DFT results

We ran SOGGA on orthorhombic SbAs3Se6 (#26) (remark: doubtful: it includes the strain energy of another functional's geometry) and found that its enthalpy of mixing ΔH_mix from the Pnma end members Sb2Se3 and As2Se3 is 7.506 meV/atom.